Simulation summary

Pt8AgAu (space group P2/m); PBEsol; B0: 254 GPa
Co₂NiIn₂ (space group R3m); PBEsol; B0: 130 GPa
ordered Rb₀.₅Na₀.₅MgSb (space group P4mm); PET-OMat-S (machine-learned potential); B0: 15 GPa
Sc₅Al₂N₇ (space group R3̄m); PBEsol; B0: 223 GPa
Ni₂Zn₂Ge (space group P3̄m1); PET-OMat-S (machine-learned potential); B0: 122 GPa
ZrNbCGa (space group P-3m1); PET-MAD-S 1.6 (machine-learned potential); B0: 153 GPa
In₂SnSTe₂ (space group P3m1); HSE06; B0: 31 GPa
VRh (space group Pm3̄m); HSE06 (remark: doubtful: the cell is unstable against strain in DFT); B0: 184 GPa